r2SCAN meta-GGA run on SrAuIn2Ge in I4mm, Y on the Sr site, 1-in-5 replacement (remark: doubtful: it includes the strain energy of another functional's geometry) finished: ΔE_sub = 0.78 eV
DFT (PBEsol) run on MgZn5S3Te3 in P3m1, neutral vacant Zn site (site 2 of 5), 36-atom supercell, elemental reference states finished: formation energy = 1.76 eV